First-principles data

cubic In2O3, Al-on-In substitution neighboring a Mg-on-In substitution (Al(In)–Mg(In)) / DFT-HSE06 / (0/-1) thermodynamic transition level above the valence band edge 0.95 eV / (0/-1) thermodynamic transition level below the conduction band edge 1.65 eV
As2Cr3O2Sr2 in No. 139, (116) surface, top layer 0.5 Cr (out of Cr3As2), then half a layer of Sr2O2 and Cr3As2 / DFT-r2SCAN / work function 3.53 eV
alpha-Al2O3 in No. 167, Ca-on-Al substitution neighboring a N-on-O substitution (Ca(Al)–N(O)) / DFT-r2SCAN / metastable (+1/0) thermodynamic transition level above the valence band edge 0.74 eV
AgO14P4Ru2 in No. 2, (01-1) surface, top layer O, then Ag, P and O and, on the other side, top layer O, then P and O / DFT-r2SCAN / mean surface excess energy per unit area 0.83 J m⁻² / tensile surface stress averaged over both faces and all in-plane directions 0.2 N/m